MACE-MPA-0 (machine-learned potential) gives tetragonal Ni$_2$RuW in P4/mmm, no. 123 a bulk modulus of 259 GPa. HSE gives MnP-type zirconium monotelluride a bulk modulus of 96 GPa. GGA-PBEsol predicts that trigonal Fe$_2$RuBa$_3$O$_9$ in P$\bar{3}$m1, no. 164 has a bulk modulus of 158 GPa. PET-OMat-S (machine-learned potential) predicts that tetragonal Ru$_4$CrTi$_3$ in P4/mmm, no. 123 has a bulk modulus of 203 GPa. HSE gives orthorhombic Sc$_4$CSeS$_2$ in Cmmm, no. 65 a bulk modulus of 112 GPa. PET-MAD-S 1.6 (machine-learned potential) predicts that monoclinic ordered NbRhAs$_{0.5}$P$_{0.5}$ in P2$_1$/m, no. 11 has a bulk modulus of 208 GPa. HSE gives cubic VNbRbCsN$_4$ in F$\bar{4}$3m, no. 216 a bulk modulus of 112 GPa. GGA-PBEsol gives tetragonal MoTiN in P4/nmm, no. 129 a bulk modulus of 263 GPa. GGA-PBEsol gives Hg4PoTe3 in Pm-3m a bulk modulus of 58 GPa. GGA-PBEsol predicts that YTi2Co3 in P4/mmm has a bulk modulus of 153 GPa. GGA-PBEsol gives rhombohedral Cd$_3$BeTeSe$_3$ in R3m, no. 160 a bulk modulus of 54 GPa. PET-MAD-S 1.6 (machine-learned potential) gives TaW5 in C2/m a bulk modulus of 218 GPa.